DFT results

[r2SCAN on r2SCAN+rVV10 geometries] clean Ru(0001) surface, reacted SiMe3(NHSiMe3) (split into C5H16NSi2 (on Ru) and CH3 (on Ru)), adsorbate coverage of 0.99 per nm² (remark: other products may be lower): surface work function in the presence of the adsorbate = 3.72 eV
[r2SCAN on r2SCAN+rVV10 geometries] Ir(111), with a quarter layer of O in fcc hollows (2×2), intact adsorbed HBr, coverage 0.98 per nm² (remark: at best metastable, as a reacted form is lower): surface work function in the presence of the adsorbate = 5.20 eV
[r2SCAN on r2SCAN+rVV10 geometries] Mo(110) slab with a p(2×1) array of O adatoms in threefold-coordinated hollows (½ monolayer), reacted InMe3 (split into CH3In (on Mo) and 2 × CH3 (on Mo)), adsorbate coverage of 0.89 per nm² (remark: other products may be lower): surface work function in the presence of the adsorbate = 4.15 eV
[r2SCAN on r2SCAN+rVV10 geometries] bare Pnma-NiSi(010) (shortest cell edge along b), intact adsorbed acetic acid, adsorbate coverage of 0.89 per nm² (remark: the thin slab distorts; the surface is metastable, as it has a lower form; at best metastable, as a reacted form is lower): surface work function in the presence of the adsorbate = 4.47 eV